Calculated properties

compound & space group & system & functional & remark & result \\
\hline
Th$_{2}$Ge & I4/mcm & (101) facet, 9.3 Å thick film & DFT (PBEsol) & - & D(E) averaged from about 0.2 eV below to about 0.2 eV above E$_{F}$ 1.064 states/eV per atom \\
AlB2-type UB$_{2}$ & - & neutral B vacancy, supercell of 36 atoms & HSE12s & - & D(E) averaged from about 0.4 eV below to about 0.4 eV above E$_{F}$ 0.617 states/eV per atom \\
Zr$_{2}$TiGeO$_{8}$ & C222 & neutral Zr antisite on the Ti site, supercell of 48 atoms & DD-r²SCANH & - & calculated largest energy gap near the Fermi level 5.383 eV; calculated occupied-unoccupied gap 5.383 eV \\
BaAg4As2 & P42/mnm & (001) surface, 6.4 Å film & HSE06 hybrid DFT & doubtful: it includes the strain energy of another functional's geometry & E$_{surf}$ 0.67 J/m2 \\
CaGa$_{2}$As$_{2}$ & P6$_{3}$/mmc & In dopant on a Ga site, 1/28 substitution & r²SCAN+D4 & - & substitution energy 0.14 eV \\
LaPtGeSi & P2$_{1}$/m & - & DFT (PBEsol) & doubtful: it relaxed to a cell whose proportions differ from the given one's by over 8% & volume 19.9 Å3/atom \\
ZrCu$_{2}$Ga & P6$_{3}$/mmc & Nb dopant on a Zr site, 1/8 substitution & r2SCAN meta-GGA & - & a 4.150 Å; unit-cell parameter c 8.037 Å; average bond length at the dopant site (8 nearest neighbors) 2.686 Å; volumetric strain based on volume per atom -0.913 % \\
K$_{2}$Te$_{5}$ & C2/m & neutral K vacancy, supercell of 28 atoms & HSE06 hybrid DFT & - & calculated largest energy gap near the Fermi level 0.767 eV; calculated occupied-unoccupied gap 0.000 eV \\
Hf$_{2}$TiSe$_{6}$ & - & neutral Hf antisite on the Ti site in a sheet, supercell of 36 atoms & HSE06 hybrid DFT & - & calculated largest energy gap near the Fermi level 0.985 eV; calculated occupied-unoccupied gap 0.985 eV \\
Sc$_{2}$SbSe & Pnma & (100) facet, 16.9 Å thick film & HISS & doubtful: it includes the strain energy of another functional's geometry & E$_{surf}$ 1.21 J/m2 \\
Hf$_{6}$FeTe$_{2}$ & P31m & Cl dopant on a Te site, 1/6 substitution & PET-OMAD-S (machine-learned potential) & doubtful: the cell isn't fully relaxed & substitution energy 1.08 eV \\
CsCdAs & - & (100) thin film, ~9 Å thick, indexed on the ordered crystal's axes, outermost As replaced by Bi & HSE06 hybrid DFT & - & ionisation energy 2.96 eV \\
CaPb4S5 & Immm & neutral Pb vacancy (site 1 of 2), 30-atom cell, from the pure elements & SCAN & doubtful: it includes the strain energy of another functional's geometry & formation energy E$_{f}$ 2.72 eV \\
HfTiNi$_{2}$ & P2$_{1}$/m & (010) facet, 5.9 Å thick film & HSE06 hybrid DFT & - & D(E) averaged from about 0.2 eV below to about 0.2 eV above E$_{F}$ 0.651 states/eV per atom \\
Ga$_{2}$Al$_{2}$BAs$_{5}$ & Cm & neutral B self-interstitial, 30-atom simulation cell, with respect to the elemental phases & r2SCAN meta-GGA & - & formation energy E$_{f}$ 1.91 eV \\
YbOBr & P4/nmm & ultrathin sheet, 2L & r²SCAN+D4 & - & workfunction 7.12 eV \\